First-principles data

With PW91, we obtain for V5Ge3 [I4/mcm] an average DOS within approximately ±0.4 eV of the Fermi level of 0.807 states/eV per atom.
With WC, we obtain for Ti2MoCN2 [P-3m1] an average DOS within approximately ±0.4 eV of the Fermi level of 0.406 states/eV per atom.
Calculations on InTlMg10 [C2] (-2.4% biaxial strain in the (001) plane) with PBEsol yield an average DOS within approximately ±0.4 eV of the Fermi level of 0.381 states/eV per atom and a mean biaxial stress (tension positive) of -1.742 GPa.
With PBE, we obtain for Ni8PdPtFe2 [P2/m] (+2% biaxial strain in the (001) plane) an average DOS within approximately ±0.4 eV of the Fermi level of 1.115 states/eV per atom, a spin polarization around the Fermi energy of -59.68 %, a max. atomic spin moment m_s of 2.982 μ_B, an E_strain of 9.136 meV/atom and a mean biaxial stress (tension positive) of 6.259 GPa.
With r2SCAN, we obtain for W4K3O12 [Im-3m] (at 12 GPa) (remark: doubtful) an average DOS within approximately ±0.4 eV of the Fermi level of 0.165 states/eV per atom.
With MS2, we obtain for Hf8C3N3 [Cm] (Cm order with 67% unlike pairs) an average DOS within approximately ±0.4 eV of the Fermi level of 0.418 states/eV per atom.
Calculations on TaFeBa2O6 [P4/mmm] (spins ferromagnetic) with PBEsol yield an average DOS within approximately ±0.4 eV of the Fermi level of 0.172 states/eV per atom, a spin polarization around the Fermi energy of -49.85 % and a max. atomic spin moment m_s of 3.587 μ_B.
With r2SCAN, we obtain for Ti2W2C3Si [P-3m1] (+1.2% shear strain between [11-20] and [1-100]) an average DOS within approximately ±0.4 eV of the Fermi level of 0.381 states/eV per atom, an E_strain of 0.593 meV/atom and a shear stress τ of 1.492 GPa.
With PBE, we obtain for HfNbN2 [Imma] (at 5 GPa) an average DOS within approximately ±0.4 eV of the Fermi level of 0.356 states/eV per atom.
With r2SCAN, we obtain for WZrS4 [Pc] (on the lattice of ZrWSe4) an average DOS within approximately ±0.4 eV of the Fermi level of 0.499 states/eV per atom.
With LDA, we obtain for Fe3CoNi8 [P2/m] an average DOS within approximately ±0.4 eV of the Fermi level of 0.886 states/eV per atom, a spin polarization around the Fermi energy of -46.91 % and a max. atomic spin moment m_s of 2.695 μ_B.
With r2SCAN, we obtain for Nb2ZrHfO8 [Amm2] (+2% biaxial strain in the (001) plane) (remark: doubtful: the average over energy may be far from the value at the Fermi level itself, and can even change the other way) an average DOS within approximately ±0.4 eV of the Fermi level of 0.541 states/eV per atom.
With PBEsol, we obtain for Fe2GeS4 [Fd-3m] (+1.6% biaxial strain in the (001) plane, other dimensions held) an average DOS within approximately ±0.4 eV of the Fermi level of 0.602 states/eV per atom and a mean biaxial stress (tension positive) of 3.580 GPa.
Calculations on Ti4Ta3VC8 [C2/m] (+2.4% uniaxial strain along [001], other dimensions held) with rVV10 (remark: doubtful: the average over energy may be far from the value at the Fermi level itself, and can even change the other way) yield an average DOS within approximately ±0.4 eV of the Fermi level of 0.362 states/eV per atom.
With r2SCAN, we obtain for β-Ag2Te [P2_1/c] an average DOS within approximately ±0.4 eV of the Fermi level of 0.131 states/eV per atom.
With PBE, we obtain for NbWTi2O8 [Pm] (+1.2% biaxial strain in the (100) plane) an average DOS within approximately ±0.4 eV of the Fermi level of 0.455 states/eV per atom.
With r2SCAN, we obtain for Mo2TiHfSi8 [Pm] (+1.6% biaxial strain in the (100) plane, other dimensions held) an average DOS within approximately ±0.4 eV of the Fermi level of 0.379 states/eV per atom, an E_strain of 7.901 meV/atom and a mean biaxial stress (tension positive) of 5.168 GPa.
Calculations on Ti3YLa2O9 [P-3m1] with revPBE yield an average DOS within approximately ±0.4 eV of the Fermi level of 0.419 states/eV per atom.
With AM05, we obtain for CoIrRu [P3m1] an average DOS within approximately ±0.4 eV of the Fermi level of 1.214 states/eV per atom and a max. atomic spin moment m_s of 1.314 μ_B.
With PBE, we obtain for Ruddlesden-Popper Mo2Sr3O7 (+2% biaxial strain in the (001) plane, other dimensions held) an average DOS within approximately ±0.4 eV of the Fermi level of 0.379 states/eV per atom and a mean biaxial stress (tension positive) of 6.252 GPa.
Calculations on NiCo2Li3O6 [C2/m] (+0.8% biaxial strain in the (001) plane) with LDA yield an average DOS within approximately ±0.4 eV of the Fermi level of 0.465 states/eV per atom, a spin polarization around the Fermi energy of 34.39 % and a max. atomic spin moment m_s of 0.821 μ_B.
With PBE, we obtain for NiCoSi4 [I4_1/amd] (-1.6% uniaxial strain along [110]) an average DOS within approximately ±0.4 eV of the Fermi level of 0.198 states/eV per atom, an E_strain of 2.256 meV/atom and a tension-positive uniaxial stress of -3.288 GPa.
Calculations on Zr2CN [P4/mmm] (+2.4% shear strain between [110] and [001]) with MS2 yield an average DOS within approximately ±0.4 eV of the Fermi level of 0.250 states/eV per atom, an E_strain of 3.677 meV/atom and a shear stress τ of 3.889 GPa.
Calculations on NbMo2TaS8 [P-6m2] (at 2 GPa) with r2SCAN+D3(BJ) (remark: doubtful) yield an average DOS within approximately ±0.4 eV of the Fermi level of 0.329 states/eV per atom.